Simulation summary

- rhombohedral Co3PdSi4 (R3): DFT (PBEsol) formation energy per atom -0.61 eV per atom
- cubic Ta2MoCd (Fm-3m): PET-MAD-S 1.6 (machine-learned potential) formation energy per atom 0.29 eV per atom
- Li2Au3Cl6 (C2/m): optB88-vdW formation energy per atom -0.85 eV per atom
- In2TeO3 (Pma2): rev-vdW-DF2 formation energy per atom -0.95 eV per atom
- trigonal MgCdSSe (P3m1): MACE-MPA-0 (machine-learned potential) formation energy per atom -0.98 eV per atom
- hexagonal MoReTe4 (P-6m2): DFT (r2SCAN) (remark: doubtful: it includes the strain energy of another functional's geometry) formation energy per atom -0.09 eV per atom
- trigonal Cd3MgSe3Te (P3m1): PBEsol+D3(BJ) formation energy per atom -0.55 eV per atom
- hexagonal perovskite LaBa3Ru2O9: DFT (r2SCAN) (remark: doubtful: it includes the strain energy of another functional's geometry) formation energy per atom -2.45 eV per atom
- trigonal ReRu (P-3m1): DFT (PBE) formation energy per atom -0.03 eV per atom
- trigonal BaZrS3 (barium zirconium sulfide) (P3m1): optB88-vdW formation energy per atom -1.87 eV per atom
- orthorhombic ordered In0.6Al0.4Sb (Imm2): DFT (r2SCAN) formation energy per atom -0.25 eV per atom
- orthorhombic MgCaF4 (Cmmm): SevenNet-l3i5 (machine-learned potential) formation energy per atom -3.72 eV per atom
- monoclinic In2AlBN4 (Cm): DFT (r2SCAN) formation energy per atom -0.36 eV per atom
- rhombohedral ordered AlTe0.5Se0.5 (R3m): MACE-MPA-0+D3(BJ) (machine-learned potential) formation energy per atom -0.45 eV per atom
- hexagonal V2SbTe2 (P63/mmc): rev-vdW-DF2 formation energy per atom -0.17 eV per atom
- tetragonal EuSr3Ti4O12 (P4/mmm): PBE+U formation energy per atom -3.55 eV per atom